Simulation summary

Compound  System  Method  Remark  Result
SOCl2 adsorbed on hydroxylated anatase TiO2(001), with 4.7 terminal OH per nm²  coverage 0.78 per nm², intact  r2SCAN+rVV10  the real surface's reconstruction is left out  total Bader charge summed over the adsorbate atoms, net of nuclear charge 0.00 e; vacuum-level change caused by the adsorbate 0.13 eV
TaCl₅(ads) on clean W(110)  non-dissociative adsorption, θ = 0.88 nm⁻²  r2SCAN+rVV10  partly dissociated, with a bond stretched by over 18%; at best metastable, as a reacted form is lower in r2SCAN+rVV10  total Bader charge summed over the adsorbate atoms, net of nuclear charge -1.30 e; work function change upon adsorption 0.05 eV
BH₃ adsorbed on F-precovered Mo(110) with 10.7 F atoms per nm²  simulation cell of 1.12 nm² in the surface plane  rev-vdW-DF2  the layer rearranges into a higher form than its reference, and a lower one may exist; the layer has a lower arrangement that the search missed  q_Bader(ads) -0.63 e; adsorption-induced work function change 0.36 eV; highest harmonic vibrational frequency of the adsorbate 2470 cm^-1
Al(C₂H₅)F/RuAl(100) (Al-terminated)  -  rev-vdW-DF2  -  q_Bader(ads) 0.25 e; ΔΦ (after minus before adsorption) at one adsorbate per 1.07 nm² 0.08 eV; highest harmonic vibrational frequency of the adsorbate 2964 cm^-1
NiCp2 adsorbed on amorphous HfO2 with 6.7 OH per nm²  coverage 0.84 per nm², intact  r2SCAN+rVV10  one small patch, and a learned potential made the glass  total Bader charge summed over the adsorbate atoms, net of nuclear charge 0.00 e; vacuum-level change caused by the adsorbate -0.04 eV; modulus of the adsorbate's Hirshfeld-projected spin magnetic moment 1.98 μB
AlMe3 adsorbed on Ru(0001), with a full layer of H in fcc hollows  non-dissociative adsorption, θ = 0.99 nm⁻²  r2SCAN+rVV10  -  total Bader charge summed over the adsorbate atoms, net of nuclear charge -0.01 e; work function change upon adsorption 0.12 eV
atomic F adsorbed on bare Si0.5Ge0.5(100), with buckled dimers (p(2×2))  coverage 0.82 per nm²  r2SCAN+rVV10  one random arrangement of the alloy  total Bader charge summed over the adsorbate atoms, net of nuclear charge -0.88 e; vacuum-level change caused by the adsorbate 0.13 eV; modulus of the adsorbate's Hirshfeld-projected spin magnetic moment 0.00 μB
SiH₂Cl adsorbate on Ni-terminated δ-Ni₂Si(100) (lattice axes b < a < c)  -  rev-vdW-DF2  -  q_Bader(ads) 0.07 e; ΔΦ (after minus before adsorption) at one adsorbate per 1.05 nm² 0.13 eV; highest harmonic vibrational frequency of the adsorbate 1521 cm^-1
NH2 adsorbed on a free sheet of graphene  coverage 0.77 per nm², intact  r2SCAN+rVV10  -  total Bader charge summed over the adsorbate atoms, net of nuclear charge -0.26 e; work function change upon adsorption 0.06 eV; modulus of the adsorbate's Hirshfeld-projected spin magnetic moment 0.06 μB
CH3C(C)CH3 adsorbed on Al-terminated Al3Ti(110)  -  rev-vdW-DF2  -  q_Bader(ads) -1.55 e; ΔΦ (after minus before adsorption) at one adsorbate per 1.4 nm² -0.37 eV; highest harmonic vibrational frequency of the adsorbate 3004 cm^-1
CH₃O/t-MoSi₂(112) (Si-terminated)  -  rev-vdW-DF2  -  q_Bader(ads) -0.81 e; ΔΦ (after minus before adsorption) at one adsorbate per 1.24 nm² -0.14 eV; highest harmonic vibrational frequency of the adsorbate 3017 cm^-1
RhCl(PF₃) adsorbed on N-precovered Rh(111) with 6.0 N atoms per nm²  simulation cell of 1.01 nm² in the surface plane  rev-vdW-DF2  the layer has a lower arrangement that the search missed  q_Bader(ads) 0.13 e; adsorption-induced work function change -0.19 eV; highest harmonic vibrational frequency of the adsorbate 848 cm^-1
CH₃CH(CH₃)NCHCHNC(CH₃)CH₃ adsorbed on the Al/Co-terminated CoAl(110) surface  -  rev-vdW-DF2  -  q_Bader(ads) -1.57 e; ΔΦ (after minus before adsorption) at one adsorbate per 1.6 nm² -0.83 eV; highest harmonic vibrational frequency of the adsorbate 3014 cm^-1
SiH3(NMe2) adsorbed on fluorinated wurtzite ZnO(10-10), with 11.9 F per nm²  non-dissociative adsorption, θ = 0.75 nm⁻²  r2SCAN+rVV10  the surface is metastable, as it has a lower form; at best metastable, as a reacted form is lower in r2SCAN+rVV10; a bond of the surface opens  total Bader charge summed over the adsorbate atoms, net of nuclear charge 0.19 e; vacuum-level change caused by the adsorbate -1.38 eV
adsorbed Ti(C₆H₆) on the Si-terminated (111) surface of C54-phase TiSi₂ at a preadsorbed Si coverage of 17.6 atoms nm⁻²  simulation cell of 1.82 nm² in the surface plane  rev-vdW-DF2  the surface itself rearranges; the layer rearranges into a lower form than its reference; an adsorbed state may be short-lived; the layer is metastable  q_Bader(ads) 1.03 e; adsorption-induced work function change -0.82 eV; highest harmonic vibrational frequency of the adsorbate 3119 cm^-1
NO adsorbed on the amorphous Al₂O₃ surface carrying 7.2 OH per square nanometre  non-dissociative adsorption, θ = 0.90 nm⁻²  r2SCAN+rVV10  one small patch, and a learned potential made the glass; the surface is metastable, as it has a lower form  total Bader charge summed over the adsorbate atoms, net of nuclear charge -0.04 e; vacuum-level change caused by the adsorbate -0.19 eV; modulus of the adsorbate's Hirshfeld-projected spin magnetic moment 0.93 μB
HfCp(NH) adsorbed on Hf/N-terminated HfN(100)  -  rev-vdW-DF2  the program warned about an electronic state  q_Bader(ads) -0.42 e; ΔΦ (after minus before adsorption) at one adsorbate per 1.03 nm² 0.33 eV; highest harmonic vibrational frequency of the adsorbate 3444 cm^-1
SiH₃/Mo₃Si(110) (Si-terminated)  -  rev-vdW-DF2  -  q_Bader(ads) -0.31 e; ΔΦ (after minus before adsorption) at one adsorbate per 1.35 nm² -0.17 eV; highest harmonic vibrational frequency of the adsorbate 2189 cm^-1
Mo(NtBu)2(NMe2)2 adsorbed on amorphous SiO2 with 4.1 OH per nm²  non-dissociative adsorption, θ = 0.34 nm⁻²  r2SCAN+rVV10  one small patch, and a learned potential made the glass; the surface is metastable, as it has a lower form; at best metastable, as a reacted form is lower in r2SCAN+rVV10  total Bader charge summed over the adsorbate atoms, net of nuclear charge 0.14 e; vacuum-level change caused by the adsorbate -0.42 eV
TiCl₄ adsorbate on a bare β-Mo₂N(001) slab  non-dissociative adsorption, θ = 0.69 nm⁻²  r2SCAN+rVV10  the surface is metastable, as it has a lower form  total Bader charge summed over the adsorbate atoms, net of nuclear charge -0.99 e; work function change upon adsorption 0.42 eV
W(CO)₆(ads) on bare monoclinic-phase ZrO₂(-111)  non-dissociative adsorption, θ = 0.75 nm⁻²  r2SCAN+rVV10  -  total Bader charge summed over the adsorbate atoms, net of nuclear charge -0.20 e; vacuum-level change caused by the adsorbate 0.56 eV
MeSH adsorbed on Si(100)-(2×1), with one H on each dimer atom  non-dissociative adsorption, θ = 0.85 nm⁻²  r2SCAN+rVV10  -  total Bader charge summed over the adsorbate atoms, net of nuclear charge 0.00 e; vacuum-level change caused by the adsorbate -0.25 eV
Ta((CH3)3CNH)(NH2) adsorbed on N-terminated ε-TaN(10-11)  -  rev-vdW-DF2  -  q_Bader(ads) -0.13 e; ΔΦ (after minus before adsorption) at one adsorbate per 1.12 nm² -1.25 eV; highest harmonic vibrational frequency of the adsorbate 3420 cm^-1
CH2 adsorbed on Si-terminated ZrSi2(021) (axes c < a < b)  -  rev-vdW-DF2  -  q_Bader(ads) -1.10 e; ΔΦ (after minus before adsorption) at one adsorbate per 0.92 nm² -0.11 eV; highest harmonic vibrational frequency of the adsorbate 3052 cm^-1